Simulation summary

With DFT-r2SCAN, we obtain for Au4Ba2BiSn3 in P-4m2 a ρλ along the worst axis of 42.5 ×10⁻¹⁶ Ω m².
Calculations on B4Ir3La2Pd2 in Fmmm with DFT-r2SCAN yield a ρλ along the worst axis of 31.1 ×10⁻¹⁶ Ω m².
Calculations on La2PdPt3Zn4 in P-4m2 with DFT-r2SCAN yield a ρλ along the worst axis of 23.6 ×10⁻¹⁶ Ω m².
With DFT-r2SCAN, we obtain for AsCr3N in I4/mcm a ρλ along the worst axis of 13.8 ×10⁻¹⁶ Ω m² and a current spin polarisation P of 3 %.
Calculations on MoTa8 in I4/mmm with DFT-r2SCAN yield a ρλ along the worst axis of 8.26 ×10⁻¹⁶ Ω m².
Calculations on Ba6OP3 in Cmc2_1 with r2SCAN+rVV10 yield a ρλ along the worst axis of 253 ×10⁻¹⁶ Ω m² and a current spin polarisation P of 25 %.
Calculations on Ir4LiSi3Th2 in P-4m2 with DFT-r2SCAN yield a ρλ along the worst axis of 21.8 ×10⁻¹⁶ Ω m².
With DFT-r2SCAN, we obtain for C14 HfOs2 a ρλ along the worst axis of 20.7 ×10⁻¹⁶ Ω m².